Calculated properties

formula; space group; case; method; remark; result
Zr2TiPd4Sb4; I-42m; at 300 K; r²SCAN; -; "lattice thermal conductivity κ_L of an individual 100 nm crystallite along the a axis 4.4 W m⁻¹ K⁻¹; intragranular κ_lat along the b axis (grain size 100 nm) 4.4 W m⁻¹ K⁻¹; intragrain lattice thermal conductivity along c for a grain size of 100 nm 3.5 W m⁻¹ K⁻¹"
Na5Sn2; R-3m; -; r²SCAN; -; "vibrational free energy at 50 K 20 meV per atom; vibrational free energy at 100 K 13 meV per atom; vibrational free energy at 200 K -15 meV per atom; vibrational free energy at 298 K -55 meV per atom; vibrational free energy at 600 K -220 meV per atom; vibrational free energy at 1000 K -500 meV per atom"
TmOI; P4/nmm; at 600 K; r2SCAN+rVV10; -; "cubic anharmonic force as a percentage of the harmonic force at classical thermal displacements 20; 4ph percentage of the scattering rate of heat-carrying modes 18; percentage contribution of tunneling to thermal conductivity 5"
Na6MnSe4; P63mc, #186; evaluated at temperature T = 300 K; r2SCAN+rVV10; -; "lattice thermal conductivity κ_L of an individual 100 nm crystallite along the a axis 0.80 W m⁻¹ K⁻¹; intragranular κ_lat along the b axis (grain size 100 nm) 0.80 W m⁻¹ K⁻¹; intragrain lattice thermal conductivity along c for a grain size of 100 nm 0.87 W m⁻¹ K⁻¹"
W3Mo; Fm-3m; -; r²SCAN; -; "plasma frequency 7.3 eV; root mean square electron velocity on the Fermi surface 0.89 ×10⁶ m/s; ħω_ln 20 meV; root-mean-square phonon energy ħω_2 weighted by electron–phonon coupling 22 meV; product λ⟨ω²⟩ of electron-phonon coupling strength and mean-square phonon energy 140 meV²; phonon energy at 50% of the integrated e-ph coupling strength λ 21 meV"
ordered Ba0.5Ca0.5Te2; P4/nbm, #125; -; r2SCAN+rVV10; -; "vibrational free energy at 50 K 17 meV per atom; vibrational free energy at 100 K 9 meV per atom; vibrational free energy at 200 K -22 meV per atom; vibrational free energy at 298 K -65 meV per atom; vibrational free energy at 600 K -240 meV per atom; vibrational free energy at 1000 K -532 meV per atom"
BaMgSe2; Pnma, #62; -; r2SCAN+rVV10; -; "mean phonon frequency ⟨ω⟩ for Ba atoms 88 cm-1; mean phonon frequency ⟨ω⟩ for Mg atoms 210 cm-1; mean phonon frequency ⟨ω⟩ for Se atoms 124 cm-1"
MnP4; Cc, #9; -; r²SCAN; -; "temperature derivative of the valence band maximum energy at 300 K without thermal expansion 0.04 meV/K; zero-point renormalization of the valence band maximum at fixed lattice parameters 20 meV; VBM renormalization at 300 K without thermal expansion 26 meV"
Al2Se5; C2/m; -; r2SCAN + spin-orbit coupling; -; intrinsic Seebeck coefficient at 900 K with DOS scattering -530 uV/K
Na8Cu5O10; Cm, #8; -; r²SCAN; -; "vibrational free energy at 50 K 55 meV per atom; vibrational free energy at 100 K 53 meV per atom; vibrational free energy at 200 K 41 meV per atom; vibrational free energy at 298 K 21 meV per atom; vibrational free energy at 600 K -78 meV per atom; vibrational free energy at 1000 K -266 meV per atom"
K3PdH5; P4/mbm, #127; -; r²SCAN; -; "ω_max 1918 cm-1; average phonon wavenumber 551 cm-1; Debye temp. (from avg. phonon frequency) 1057 K; maximum phonon gap 750 cm-1; zero-point energy 102.5 meV per atom; c_v at 298 K 0.635 J g⁻¹ K⁻¹"
Ag2MnSnSe4; Pmn21, #31; -; r2SCAN+rVV10; -; "vibrational free energy at 50 K 22 meV per atom; vibrational free energy at 100 K 14 meV per atom; vibrational free energy at 200 K -15 meV per atom; vibrational free energy at 298 K -55 meV per atom; vibrational free energy at 600 K -221 meV per atom; vibrational free energy at 1000 K -501 meV per atom"
Zn3Sn2O7; Cmc21, #36; evaluated at temperature T = 300 K; r²SCAN; -; "cubic anharmonic force as a percentage of the harmonic force at classical thermal displacements 16; 4ph percentage of the scattering rate of heat-carrying modes 11; percentage contribution of tunneling to thermal conductivity 10"
Ba3Y4O9; R32, #155; -; r²SCAN; -; "C11 191 GPa; C12 85.7 GPa; C13 56.9 GPa; C33 211 GPa; C44 38.9 GPa; C14 -3.3 GPa"
BaGaON; Pca21, #29; -; r²SCAN; -; "maximum thickness-shear-mode (TSM) coupling coefficient k² 1.4 %; largest effective transverse piezoelectric coefficient of a clamped film 0.65 C/m2; energy-harvesting figure of merit FOM_max 1.4 GPa"
SrCaZnAs2; Cmc21; electrons; r2SCAN + spin-orbit coupling; The undoped crystal's own electrons and holes change the coefficient by 10 μV/K or more up to 10¹⁸ per cm³ at 900 K, and the second set's often at heavier doping and lower temperature too. Those values hang on the gap, and on giving electrons and holes the same relaxation time. r2SCAN usually makes a gap too narrow. HSE06 gives these bands a gap of 1.24 eV; "Seebeck coefficient α for a doping density of 1e+18/cm³ at 900 K -544 uV/K; Seebeck coefficient α for a doping density of 1e+19/cm³ at 900 K -359 uV/K; Seebeck coefficient α for a doping density of 1e+20/cm³ at 900 K -177 uV/K; Seebeck coefficient α for a doping density of 1e+21/cm³ at 900 K -70 uV/K"
CdZnTeSe; I212121, #24; -; r2SCAN+rVV10; -; "mean phonon frequency ⟨ω⟩ for Cd atoms 98 cm-1; mean phonon frequency ⟨ω⟩ for Zn atoms 140 cm-1; mean phonon frequency ⟨ω⟩ for Te atoms 116 cm-1; mean phonon frequency ⟨ω⟩ for Se atoms 148 cm-1"
Mg2SeS; I-42d; holes; r2SCAN + spin-orbit coupling; -; "Seebeck coefficient α for a doping density of 1e+18/cm³ at 600 K 758 uV/K; Seebeck coefficient α for a doping density of 1e+19/cm³ at 600 K 560 uV/K; Seebeck coefficient α for a doping density of 1e+20/cm³ at 600 K 364 uV/K; Seebeck coefficient α for a doping density of 1e+21/cm³ at 600 K 180 uV/K"
spinel ZnCo2O4; -; -; r2SCAN+U; -; "mean phonon frequency ⟨ω⟩ for Zn atoms 201 cm-1; mean phonon frequency ⟨ω⟩ for Co atoms 360 cm-1; mean phonon frequency ⟨ω⟩ for O atoms 547 cm-1"
CaFe2O4-type BaDy2O4; -; evaluated at temperature T = 600 K; r²SCAN; -; "median heat-carrier speed in the most thermally conductive direction 2.0 km/s; median lifetime of phonons carrying heat along the best-conducting direction 3.1 ps"
Lu3NbO7; P-1, #2; valence-band holes; r2SCAN + spin-orbit coupling; -; "highest power factor normalised by the relaxation time at 300 K 7.2 ×10¹⁰ W/(m K² s); highest power factor normalised by the relaxation time at 600 K 9.4 ×10¹⁰ W/(m K² s); highest power factor normalised by the relaxation time at 900 K 9.4 ×10¹⁰ W/(m K² s)"
InNbO4; C2/m; -; r²SCAN; -; "Nb–O nearest-neighbor distance 1.80 angstrom; In–O nearest-neighbor distance 2.08 angstrom"
SrB4S7; Pmn21; at 600 K; r²SCAN; -; "upper cut-off frequency enclosing 50% of the integrated spectral thermal conductivity κ(ω) for 100 nm grains 131 cm-1; upper cut-off frequency enclosing 90% of the integrated spectral thermal conductivity κ(ω) for 100 nm grains 340 cm-1"
KNdPdO3; C2/m; -; r2SCAN + spin-orbit coupling; The undoped crystal's own electrons and holes change the coefficient by 10 μV/K or more up to 10¹⁸ per cm³ at 600 K and up to 10²⁰ at 900 K, and the second set's often at heavier doping and lower temperature too. Those values, of which some even have their sign reversed, hang on the gap, and on giving electrons and holes the same relaxation time. r2SCAN usually makes a gap too narrow. In the DFT code and without spin-orbit coupling, HSE06 gives these bands a gap of 2.35 eV; "Seebeck coefficient α (undoped, direction of maximum σ, T = 600 K) -555 uV/K; Seebeck coefficient α (undoped, direction of maximum σ, T = 900 K) -396 uV/K; S (undoped, second-best conducting axis, 600 K) -617 uV/K; S (undoped, second-best conducting axis, 900 K) -409 uV/K; Seebeck coefficient S of the undoped material at 600 K along the principal axis of lowest conductivity 122 uV/K; Seebeck coefficient S of the undoped material at 900 K along the principal axis of lowest conductivity 74 uV/K"